Calculated properties

When the surface reaction cyclo[CH2CH2CH2CHCH](ads) → cyclo[CH2CH2CHCHCH](ads) + H(ads) on Ru(0001) is calculated with harmonic transition-state theory on RPBE//rev-vdW-DF2, the log10 of the rate constant of the forward reaction in s⁻¹ at 200 °C is 9.7, the log10 of the rate constant of the forward reaction in s⁻¹ at 300 °C is 10.3, the log10 of the rate constant of the forward reaction in s⁻¹ at 400 °C is 10.7, the log10 of the reverse reaction rate per site in s⁻¹ at unit coverages and 300 °C is 8.0 and the log10 of the probability of reaction per surface impingement from the gas at 300 °C is -5.8. When the decomposition of H2O* to OH* + H* over Mo(110) in the presence of coadsorbed cyclopentadienyl (Cp) at 2.3 nm⁻² (slab cell with a surface area of 1.75 nm²) is calculated with harmonic transition-state theory on optB88-vdW//rev-vdW-DF2 (remark: the same calculation in rev-vdW-DF2 missed its lab check on clean surfaces' barriers), the log10 of the rate constant of the forward reaction in s⁻¹ at 200 °C is 10.6, the log10 of the rate constant of the forward reaction in s⁻¹ at 300 °C is 11.0, the log10 of the rate constant of the forward reaction in s⁻¹ at 400 °C is 11.2 and the log10 of the reverse reaction rate per site in s⁻¹ at unit coverages and 300 °C is -1.3. When the reaction Ir(EtCp)(chd)* → Ir(chd)* + (EtCp)* on Ir(111) (chd: 1,3-cyclohexadiene) is calculated with harmonic transition-state theory on RPBE//rev-vdW-DF2 (remark: DFT didn't follow the whole path; the saddle is mainly another motion than the bond's breaking; the reactant is unbound in this method, so this means little), the log10 of the rate constant of the forward reaction in s⁻¹ at 200 °C is 2.5, the log10 of the rate constant of the forward reaction in s⁻¹ at 300 °C is 4.3 and the log10 of the rate constant of the forward reaction in s⁻¹ at 400 °C is 5.6. When CH2CHCHCH* → CH2CHCHC* + H* on Rh(111) is calculated with harmonic transition-state theory on r²SCAN+rVV10//rev-vdW-DF2 (remark: the same calculation in rev-vdW-DF2 missed its lab check on barriers; the slab's lower magnetic state isn't used), the log10 of the rate constant of the forward reaction in s⁻¹ at 200 °C is 10.7, the log10 of the rate constant of the forward reaction in s⁻¹ at 300 °C is 11.2, the log10 of the rate constant of the forward reaction in s⁻¹ at 400 °C is 11.5 and the log10 of the reverse reaction rate per site in s⁻¹ at unit coverages and 300 °C is 7.9.